First-principles data

O interstitial near the amorphous ZrO₂/amorphous Al₂O₃ interface, 4.3 Å inward from interface 1 in amorphous ZrO₂, bonded to 1 O + 2 Zr at q = +2 and to 3 Zr at q = -2 by HSE06 hybrid DFT (remark: one site in one model; a metastable level; its depth differs with its charge; this method missed its lab check) => transition level above valence band of amorphous ZrO2 (+1/0) 1.02 eV, transition level below conduction band of amorphous ZrO2 (+1/0) 4.04 eV, transition level above valence band of amorphous Al2O3 (+1/0) 1.05 eV, transition level below conduction band of amorphous Al2O3 (+1/0) 4.39 eV, transition level above valence band of amorphous ZrO2 (-1/-2) 1.54 eV, transition level below conduction band of amorphous ZrO2 (-1/-2) 3.52 eV